DFT results

HfTa2Nb3N6 [P-6m2], O_N defect (next to 6 Nb), 1 in every 24 substituted / BEEF-vdW / density of states within about 0.4 eV of the Fermi level 0.208 states/eV per atom
Ir2AuZn4 [Cmmm], neutral V_Zn defect (11-fold site), supercell size: 28 atoms / HSE / density of states within about 0.4 eV of the Fermi level 0.278 states/eV per atom
ZrCoGa [P-62m] / GGA-PBEsol / density of states within about 0.4 eV of the Fermi level 0.706 states/eV per atom
PtAu2Zn [P4mm] / r2SCAN+SOC / density of states within about 0.4 eV of the Fermi level 0.301 states/eV per atom
BaCaMg [I4mm], neutral V_Mg defect, supercell size: 27 atoms / GGA-PBEsol / density of states within about 0.4 eV of the Fermi level 1.155 states/eV per atom
Ag2Ti2HfS6 [P-31m], neutral S-on-Ag antisite, 33-atom cell / r²SCAN / density of states within about 0.4 eV of the Fermi level 0.486 states/eV per atom
Mg2Y3Sc [P4/mmm], neutral Sc_Mg defect, supercell size: 54 atoms / GGA-PBEsol / density of states within about 0.4 eV of the Fermi level 1.321 states/eV per atom
Ni8PtSi3 [P1], close pair / r²SCAN / density of states within about 0.4 eV of the Fermi level 0.684 states/eV per atom
Pu2SeS [P4/mmm] / PBEsol+SOC / density of states within about 0.4 eV of the Fermi level 2.396 states/eV per atom / largest spin moment on one atom 4.800 μB / largest orbital moment on one atom, in size 2.220 μB / energy of mixing from PuSe and PuS in the Fm-3m structure 32.76 meV/atom
TiNbWAl [F-43m], neutral Ti_W defect, supercell size: 32 atoms / HISS / density of states within about 0.4 eV of the Fermi level 0.378 states/eV per atom
ZrMo2ReS8 [Pmm2] / r²SCAN / density of states within about 0.4 eV of the Fermi level 0.387 states/eV per atom
Sr3Ca3V4O14 [Cmmm] / GGA-PBEsol / density of states within about 0.4 eV of the Fermi level 0.294 states/eV per atom
Mo2CoNi [I4/mmm], neutral V_Co defect, supercell size: 32 atoms / GGA-PBEsol / density of states within about 0.4 eV of the Fermi level 0.894 states/eV per atom / spin polarisation near the Fermi level 3.67 % / net spin moment of the cell 2.499 μB / largest spin moment on one atom 0.393 μB
HfPt2Ni [P4/mmm], Sc_Hf defect, 1 in every 8 substituted / r2SCAN+rVV10 (remark: doubtful) / density of states within about 0.4 eV of the Fermi level 0.233 states/eV per atom
Y8PtSe3S4 [R-3m], neutral V_Y defect (next to 3 S and 3 Se), supercell size: 64 atoms / r²SCAN / density of states within about 0.4 eV of the Fermi level 0.424 states/eV per atom
WSnS3Se [Imm2] / GGA-PBEsol / density of states within about 0.4 eV of the Fermi level 0.394 states/eV per atom / shear modulus (Hill average) 23.66 GPa / Young's modulus (Hill average) 57.68 GPa / Poisson's ratio (Hill average) 0.219 / longitudinal speed of sound in a polycrystal 3.366 km/s / transverse speed of sound in a polycrystal 2.019 km/s
Pd25Ge9 [P-3] / HISS / density of states within about 0.4 eV of the Fermi level 0.309 states/eV per atom
SrMgAlSn2 [I-4m2], neutral Sn_i defect, supercell size: 45 atoms / GGA-PBEsol / density of states within about 0.4 eV of the Fermi level 0.376 states/eV per atom
CaAu2Al [Pnma] / r²SCAN / density of states within about 0.4 eV of the Fermi level 0.322 states/eV per atom
CaNbSi2O7 [C2] / HISS / density of states within about 0.4 eV of the Fermi level 0.248 states/eV per atom
LaZrNi4Ga2 [P-6m2] / LDA / density of states within about 0.4 eV of the Fermi level 0.710 states/eV per atom
FeSi-type PtAl / LDA / density of states within about 0.4 eV of the Fermi level 0.240 states/eV per atom
CaPt3Al2 [P6/mmm], Sc_Ca defect, dopant: Sc, 25% / r²SCAN (remark: doubtful) / density of states within about 0.4 eV of the Fermi level 0.314 states/eV per atom
MgScCuZn [F-43m], neutral Zn_Cu defect, supercell size: 32 atoms / HSE / density of states within about 0.4 eV of the Fermi level 0.378 states/eV per atom
W2Rh9Zn [P4/mmm] / PBEsol+SOC / density of states within about 0.4 eV of the Fermi level 0.795 states/eV per atom
MnFe8Pt3 [Cmmm], neutral Pt vacancy (next to 10 Fe and 2 Mn), 24-atom cell / GGA-PBEsol (remark: not the ground state) / density of states within about 0.4 eV of the Fermi level 1.298 states/eV per atom / spin polarisation near the Fermi level -26.31 % / net spin moment of the cell 49.97 μB / largest spin moment on one atom 3.148 μB
MgTi4InC2 [P-6m2], neutral Ti_In defect, supercell size: 32 atoms / WC / density of states within about 0.4 eV of the Fermi level 0.751 states/eV per atom
TiRh4Al5 [P4/mmm], neutral V_Ti defect, supercell size: 40 atoms / r²SCAN / density of states within about 0.4 eV of the Fermi level 0.368 states/eV per atom
Ta2V2CN3 [P3m1], neutral H_i defect, supercell size: 32 atoms / r2SCAN+D3(BJ) / density of states within about 0.4 eV of the Fermi level 0.567 states/eV per atom
α-Y, Ta_Y defect, 1 in every 36 substituted / TM / density of states within about 0.4 eV of the Fermi level 1.650 states/eV per atom
Zr3PdNiCuAl3 [P-6], neutral Pd_Al defect, supercell size: 27 atoms / r²SCAN / density of states within about 0.4 eV of the Fermi level 0.659 states/eV per atom
Mg3Y3Rh2Zn [P31m], neutral V_Mg defect, supercell size: 27 atoms / r²SCAN / density of states within about 0.4 eV of the Fermi level 0.648 states/eV per atom